{"compound": "ordered Ga₀.₂₅Al₀.₇₅N", "space_group": "P-43m, #215", "system": "(001)-plane biaxial strain: -0.75%", "method": "vdW-DF2", "energy relative to the unstrained cell [meV/atom]": 1.170, "mean in-plane stress, positive in tension [GPa]": -2.133}
{"compound": "ordered Cs₀.₂₅K₀.₇₅H", "space_group": "I4/mmm, #139", "system": "+2.4% biaxial (001) strain at constant perpendicular cell length", "method": "PET-OMat-S+D3(BJ) (machine-learned potential)", "energy relative to the unstrained cell [meV/atom]": 2.925, "mean in-plane stress, positive in tension [GPa]": 0.742}
{"compound": "As1 Ga3 In1 P3", "space_group": "Amm2, #38", "system": "-0.5% uniaxial deformation along [001]", "method": "GFN1-xTB (tight binding)", "energy relative to the unstrained cell [meV/atom]": 0.116, "uniaxial stress, positive in tension [GPa]": -0.310}
{"compound": "Li2 O1", "space_group": "P4₂/mnm, #136", "system": "(001)-plane biaxial strain: +3%", "method": "rigid-ion Morse (force field)", "energy relative to the unstrained cell [meV/atom]": 5.999, "mean in-plane stress, positive in tension [GPa]": 3.180}
{"compound": "orthorhombic CsPbBr3", "space_group": "Pnma", "system": "+0.8% uniaxial strain along [001]", "method": "DFT (PBEsol)", "energy relative to the unstrained cell [meV/atom]": 0.125, "uniaxial stress, positive in tension [GPa]": 0.135}
{"compound": "WZnAl2", "space_group": "I-4m2", "system": "+1% biaxial strain in the (001) plane", "method": "PET-OMat-S (machine-learned potential)", "energy relative to the unstrained cell [meV/atom]": 2.880, "mean in-plane stress, positive in tension [GPa]": 3.023}
{"compound": "CdZnTe2", "space_group": "Pmm2", "system": "+1% biaxial strain in the (001) plane", "method": "PET-OMat-S (machine-learned potential)", "energy relative to the unstrained cell [meV/atom]": 0.904, "mean in-plane stress, positive in tension [GPa]": 0.437}
{"compound": "berndtite (SnS₂)", "space_group": "P-3m1, #164", "system": "shear strain of +1.5% between the [1-100] and [0001] directions", "method": "r2SCAN+D3(BJ)", "energy relative to the unstrained cell [meV/atom]": 0.150, "shear stress [GPa]": 0.132}
{"compound": "Ca5 O6 V1", "space_group": "C2/m, #12", "system": "+1% uniaxial deformation along [010]", "method": "MACE-MPA-0 (machine-learned potential)", "remark": "not the ground state", "energy relative to the unstrained cell [meV/atom]": 0.752, "uniaxial stress, positive in tension [GPa]": 1.784}
{"compound": "AuIn3As2Te2", "space_group": "P-4m2", "system": "+4.5% shear strain between [110] and [001]", "method": "DFT-LDA", "energy relative to the unstrained cell [meV/atom]": 5.066, "shear stress [GPa]": 1.186}
{"compound": "WNi4", "space_group": "I4/m", "system": "+1% uniaxial strain along [100]", "method": "CHGNet 0.3.0 (machine-learned potential)", "energy relative to the unstrained cell [meV/atom]": 0.349, "uniaxial stress, positive in tension [GPa]": 1.077}
{"compound": "Sn1 Sr4 Te5", "space_group": "I4/mmm, #139", "system": "+0.75% uniaxial deformation along [001]", "method": "WC", "energy relative to the unstrained cell [meV/atom]": 0.588, "uniaxial stress, positive in tension [GPa]": 0.699}